Simulation summary

- Cl on strained Si(111) (ε = −1%): VASP (PBE) grafting energy -0.560 eV per site, ionization potential 5.61 eV, EA 5.13 eV